Task: estimate the r2SCAN meta-GGA result for BaSO4 (barium sulfate) (Cmcm).
Answer: electronic band gap at the r2SCAN level without SOC 6.34 eV

Q: What does r2SCAN + spin-orbit coupling give for Li2ZnGeS4 (Pna21)?
A: The SOC-induced valence-band spin splitting is 0.00 meV, the valence-band spin-splitting constant is 0.05 eV Å and the conduction-band spin splitting is 0.00 meV.

Task: estimate the r2SCAN+U shifted to the HSE06 gap result for Sr2CrO4 (P21/c).
Answer: long-wavelength refractive index 1.89, high-frequency dielectric constant 3.56, RI at 589 nm 1.93, long-wavelength refractive-index anisotropy 0.074, 589 nm birefringence 0.081 and V-number 28

Q: What does r2SCAN+rVV10 give for BaNaH (P4/nmm)?
A: The absolute value of the nuclear quadrupole coupling constant of barium is 6.81 MHz, the maximum barium nuclear quadrupole resonance (NQR) frequency is 3.40 MHz, the V_zz at the H nucleus is -0.04 ×10²¹ V/m², the EFG asymmetry parameter η at the H site is 0.00, the absolute value of the nuclear quadrupole coupling constant of hydrogen is 0.0029 MHz and the maximum hydrogen nuclear quadrupole resonance (NQR) frequency is 0.0022 MHz.

Q: What does r2SCAN+rVV10 give for C3H9AsN6O4 (P-1)?
A: The V_zz at the As nucleus is -7.47 ×10²¹ V/m², the EFG asymmetry parameter η at the As site is 0.79, the absolute value of the nuclear quadrupole coupling constant of arsenic is 56.2 MHz and the maximum arsenic nuclear quadrupole resonance (NQR) frequency is 30.9 MHz.

Q: What does r2SCAN meta-GGA give for ZnAu12Cu3 (P4/mmm)?
A: The mean interband ε″ (800–2500 nm) is 27.

Task: estimate the r2SCAN meta-GGA result for Cu3AsSe3S (Cm).
Answer: Pugh ratio (K/G) 2.51, longitudinal sound velocity 4.49 km s⁻¹, shear wave velocity 2.29 km s⁻¹, mean sound velocity v_m 2.57 km s⁻¹, θ_Debye 279 K and κ_ph,min 0.67 W/(m K)

Task: estimate the r2SCAN meta-GGA result for Nb3WMn4 (Pmmm).
Answer: mean interband ε″ (800–2500 nm) 24